Computed values

| formula | symmetry | case | functional | remark | substitution energy E_sub [eV] |
|---|---|---|---|---|---|
| LaMn4Al8 | #12 | substitutional Pb on the Al site (10-fold site), 1/16 substitution | HSE06 | not the ground state | 1.2 |